Al5InP3As3 (Pm) by PBE0 (remark: doubtful: it includes the strain energy of another functional's geometry) → excess enthalpy over a mechanical mixture of Pm In2PAs and Pm Al2PAs 11.69 meV per atom